Simulation summary

| compound | space group | method | result |
|---|---|---|---|
| LuNiIn2 | Cmcm | DFT-r2SCAN | B0 95 GPa |
| Ba1 Rh1 Si1 | No. 129 | DFT-PBEsol | logarithmic average phonon frequency ω_log 11.3 meV; λ⟨ω²⟩ 119 meV² |